{"formula": "amorphous 62.3HfO₂·13.2Nb₂O₅·18TiO₂·6.6Al₂O₃", "xc": "r2SCAN meta-GGA", "remark": "a learned potential made the glass", "ε_s": 20.144}
{"formula": "a-Ge₁₈S₈₂", "xc": "r2SCAN meta-GGA", "remark": "a learned potential made the glass", "ε_s": 5.458}
{"formula": "amorphous 64.9HfO₂·25.7La₂O₃·9.5Al₂O₃", "xc": "r2SCAN meta-GGA", "remark": "a learned potential made the glass", "ε_s": 20.503}
{"formula": "a-(Ta₂O₅)₀.₈₇(Nb₂O₅)₀.₁₃", "xc": "r2SCAN meta-GGA", "remark": "a learned potential made the glass", "ε_s": 21.504}
{"formula": "a-Zr₀.₈₆Sc₀.₀₈Hf₀.₀₆O₁.₆₀₁N₀.₂₃₉", "xc": "r2SCAN meta-GGA", "remark": "a learned potential made the glass", "ε_s": 25.136}
{"formula": "amorphous 65.1Al₂O₃·23.6Y₂O₃·11.3SiO₂", "xc": "r2SCAN meta-GGA", "remark": "a learned potential made the glass", "ε_s": 10.651}
{"formula": "amorphous 57.4HfO₂·40SiO₂·2.6Y₂O₃", "xc": "r2SCAN meta-GGA", "remark": "a learned potential made the glass", "ε_s": 12.578}
{"formula": "a-(ZnO)₀.₅₈(SnO₂)₀.₄₂", "xc": "r2SCAN meta-GGA", "remark": "a learned potential made the glass", "ε_s": 14.202}
{"formula": "a-Si₀.₆B₀.₂₅Ca₀.₁₅O₁.₄₀₉N₀.₂₁₁", "xc": "r2SCAN meta-GGA", "remark": "a learned potential made the glass", "ε_s": 6.053}
{"formula": "amorphous 53.8Ta₂O₅·18.5SiO₂·18.5ZrO₂·9.2TiO₂", "xc": "r2SCAN meta-GGA", "remark": "a learned potential made the glass", "ε_s": 16.165}
{"formula": "a-Hf₀.₄₇Zr₀.₄Al₀.₁₃O₁.₂₂₂N₀.₄₇₅", "xc": "r2SCAN meta-GGA", "remark": "a learned potential made the glass", "ε_s": 21.692}
{"formula": "amorphous 75.9ZnO·14.4SnO₂·7.2WO₃·2.6In₂O₃", "xc": "r2SCAN meta-GGA", "remark": "a learned potential made the glass", "ε_s": 14.344}
{"formula": "a-Ge₈Te₂₇Se₆₅", "xc": "r²SCAN+rVV10", "remark": "a learned potential made the glass", "ε(0)": 17.6}
{"formula": "a-Si₄₀N₄₀O₂₀ (at.%)", "xc": "r2SCAN meta-GGA", "remark": "a learned potential made the glass", "low-frequency dielectric constant": 6.31, "electronic dielectric constant ε_∞": 3.33}
{"formula": "a-(ZnO)₀.₆₃₇(In₂O₃)₀.₂₅(SnO₂)₀.₁₁₂", "xc": "r2SCAN meta-GGA", "remark": "a learned potential made the glass", "ε_s": 15.316}
{"formula": "amorphous 58.5HfO₂·39WO₃·2.6La₂O₃", "xc": "r2SCAN meta-GGA", "remark": "a learned potential made the glass", "ε_s": 14.396}
{"formula": "amorphous Sn74In19Si7 oxide", "xc": "r2SCAN meta-GGA", "remark": "a learned potential made the glass", "ε_s": 14.033}
{"formula": "a-(ZnO)₀.₈₀₂(Ga₂O₃)₀.₁₅₆(In₂O₃)₀.₀₄₂", "xc": "r2SCAN meta-GGA", "remark": "a learned potential made the glass", "ε_s": 12.255}
{"formula": "amorphous 57.9Al₂O₃·29Ta₂O₅·13.1ZrO₂", "xc": "r2SCAN meta-GGA", "remark": "a learned potential made the glass", "ε_s": 12.465}
{"formula": "amorphous Ti50Zr50 oxide", "xc": "r2SCAN meta-GGA", "remark": "a learned potential made the glass", "ε_s": 26.880}
{"formula": "non-crystalline SiAlOxNy (Si:Al = 59:41, O:N = 46:54)", "xc": "r2SCAN meta-GGA", "remark": "a learned potential made the glass", "ε_s": 8.101}
{"formula": "amorphous 23.9Ta₂O₅·40.8HfO₂·16.9Y₂O₃·18.3TiO₂", "xc": "r2SCAN meta-GGA", "remark": "a learned potential made the glass", "ε_s": 19.981}
{"formula": "amorphous As35Sb30Se35", "xc": "r2SCAN meta-GGA", "remark": "a learned potential made the glass", "ε_s": 27.466}
{"formula": "a-(HfO₂)₀.₇₅(SiO₂)₀.₁₃(GeO₂)₀.₁₂", "xc": "r2SCAN meta-GGA", "remark": "a learned potential made the glass", "ε_s": 13.641}